First-principles data

Zn6S5Se [P31m, No. 157] by DFT (LDA) -> computed widest gap in the density of states around EF 1.777 eV, computed E_LUMO − E_HOMO 1.777 eV
AlGa3N2As2 [Cm, No. 8], neutral As_Ga defect (site 2 of 3), 32-atom supercell, referenced to the pure elements by DFT-PBEsol -> formation enthalpy 1.71 eV